Simulation summary

1. Mn₃IrC (P4̄m2), on the lattice of Mn3IrN: DFT-PBE density of states within about 0.4 eV of the Fermi level 0.753 states/eV per atom, largest spin moment on one atom 2.375 μB
2. NbRu₂IrO₈ (Imm2): DFT-PBE density of states within about 0.4 eV of the Fermi level 0.496 states/eV per atom